{"compound": "ZnAl2GeN4", "space_group": "I-42m, No. 121", "system": "interstitial Al", "method": "r2SCAN, against HSE06's band edges", "deepest defect energy level (above the VBM or below the CBM, whichever is closer) [eV]": 1.42}
{"compound": "Ca2Ir2O7", "space_group": "Fd-3m", "system": "(111) surface", "method": "RPBE", "DFT-RPBE adsorption energy E_ads of H [eV]": -2.64}
{"compound": "CrVMoO7", "space_group": "P-1, No. 2", "method": "r2SCAN+U", "E_f [eV per atom]": -2.18}
{"compound": "Cu2CdSnSeS3", "space_group": "Cm, No. 8", "system": "(10-1)-oriented surface", "method": "r2SCAN+rVV10", "remark": "may be polar", "E_surf [J/m^2]": 0.62}
{"compound": "LuPt3B", "space_group": "P4mm, No. 99", "method": "r²SCAN", "volume per atom [Å^3/atom]": 15.5}
{"compound": "LiGeSbTe3", "space_group": "P1, No. 1", "system": "neutral Te vacancy", "method": "r2SCAN+rVV10", "vacancy-induced change in total magnetic moment [μB]": 0.00}
{"compound": "HfPdGa2", "space_group": "Pnma, No. 62", "system": "(112)-oriented surface", "method": "r²SCAN", "E_surf [J/m^2]": 1.71}
{"compound": "ZrCrMn", "space_group": "Pm, No. 6", "system": "(120)-oriented surface", "method": "r²SCAN", "E_surf [J/m^2]": 2.07}